reaction HCOOH* → CHOH* + O* on Ru(0001) precovered with 1.3 DMPD per nm², 1.59 nm² cell, dmpd: 2,4-dimethylpentadienyl | optB88-vdW//rev-vdW-DF2 (remark: the same calculation in rev-vdW-DF2 missed its lab check on clean surfaces' barriers; any barrier to entering the layer is left out) | E_a,app (from the gas-phase reactant) -0.22 eV
CH3CH2OH* → CH2CH2OH* + H* on Mo(110) already carrying 3.6 × 10¹⁴ PF3/cm², 1.12 nm² cell | rev-vdW-DF2 (remark: this method missed its lab check on clean surfaces' barriers; any barrier to entering the layer is left out) | E_a,app (from the gas-phase reactant) -0.63 eV